r2SCAN on r2SCAN+rVV10 geometries gives a polar o-phase (Pca21) Hf₀.₅Zr₀.₅O₂ (100) film with 6 layers of metal ions and vacuum on both sides (polar axis c, Hf and Zr in alternate planes, 1×2 cell, bare, doped with 1 La for Hf and 1 F for O per 51 Å² cell, dopants in the middle layers) (remark: not checked against measurements) an energy of solution of La from hexagonal La₂O₃ and HF, releasing monoclinic HfO₂ and H₂O of -0.225 eV per La.